Simulation summary

Calculations on atomic Cl adsorbed on Si(110), with one H on each top Si atom (coverage 0.80 per nm²) with rev-vdW-DF2//r²SCAN+rVV10 (remark: not checked against measurements; a bond of the surface opens) yield an adsorption energy (negative if bound) of -1.76 eV and an adsorption energy (against half a free Cl2 molecule) of -0.34 eV.
With RPBE-D3//r²SCAN+rVV10, we obtain for hydroxylated α-Al2O3(0001) (15.3 bridging OH per nm²) with adsorbed CH2F2 (adsorbed without dissociation, 0.73/nm²) (remark: not checked against measurements) an adsorption energy (negative if bound) of -0.34 eV.
With ωB97M-V//r²SCAN+rVV10, we obtain for Ta(NtBu)(NEt2)3 adsorbed on hydroxylated monoclinic HfO2(-111), with 2.3 terminal OH and 2.3 bridging OH per nm² (adsorbed without dissociation, 0.57/nm²) (remark: not checked against measurements; at best metastable, as a reacted form is lower in r2SCAN+rVV10) an adsorption energy (negative if bound) of -1.69 eV.
Calculations on AlI3(ads) on Cu(111) with rev-vdW-DF2 (remark: this method missed its lab check) yield an adsorption energy (negative if bound) of -2.37 eV and a formation energy (against Al(s), HI(g) and H2(g)) of -5.08 eV.
Calculations on AlCl3 adsorbed on InP(100)-(2×2), ending in P dimers with one H each (coverage 0.72 per nm², intact) with HSE06-D3//r²SCAN+rVV10 (remark: not checked against measurements; counts from the monomer, though the vapour can be largely dimers) yield an adsorption energy (negative if bound) of -2.08 eV.
With ωB97M-V//r²SCAN+rVV10, we obtain for H2S adsorbed on amorphous Ta2O5 with 4.7 OH per nm² (coverage 0.79 per nm², intact) (remark: not checked against measurements; one small patch, and a learned potential made the glass; the surface is metastable, as it has a lower form) an adsorption energy (negative if bound) of -0.60 eV.
Calculations on C2H4 on chlorinated r-TiO2(110) with terminal and bridging Cl densities of 2.6 and 2.6 nm⁻² (adsorbed without dissociation, 0.87/nm²) with ωB97M-V//r²SCAN+rVV10 (remark: not checked against measurements; depends on the slab's thickness) yield an adsorption energy (negative if bound) of -0.59 eV.
With r²SCAN+rVV10, we obtain for HfCl4 adsorbed on GaAs(100)-(2×2), ending in As-S pairs (adsorbed without dissociation, 0.78/nm²) (remark: not checked against measurements) an adsorption energy (negative if bound) of -0.89 eV.